Computed values

## TaNb$_2$Ni$_2$Al$_7$ (space group Cm, #8)
AM05 results
electronic density of states near the Fermi level (within about 0.4 eV): 0.615 states/eV per atom

## CrV$_2$NbN$_4$ (space group R3m, #160)
r²SCAN results
total magnetic moment per atom: 0.66 Bohr magnetons per atom

## Cd$_2$Pb$_3$SnS$_6$ (space group P3m1, #156)
GGA-PBEsol results
average volume per atom: 23.3 Å³/atom

## InGa3NAs3 (space group P3m1)
r²SCAN results
average volume per atom: 21.2 Å³/atom

## Pb$_3$SnSeTe$_2$S (space group Pmm2, #25), biaxially strained by -0.8% in the (001) plane
GGA-PBEsol results
elastic strain energy: 0.981 meV atom⁻¹
mean in-plane stress (negative in compression): -0.674 GPa

## BaMoF6 (space group R-3), +1.12% shear strain between [11-20] and [0001]
r²SCAN results
remark: doubtful: the average over energy may be far from the value at the Fermi level itself, and can even change the other way
electronic density of states near the Fermi level (within about 0.2 eV): 0.995 states/eV per atom

## Pb$_4$MnSe$_4$Te (space group I$\bar{4}$, #82)
HSE results
average volume per atom: 30.4 Å³/atom

## RuPd$_3$GeSi$_3$ (space group R3, #146)
MACE-MPA-0 (machine-learned potential) results
bulk elastic modulus: 103 GPa